Calculated properties

r²SCAN run on HfZr₇ (P6̄m2, #187), (101̄0) face finished: specific surface energy = 1.82 J m-2
r2SCAN+rVV10 run on MgSnSb₂ (I4̄2d, #122), (211) face finished: specific surface energy = 0.64 J m-2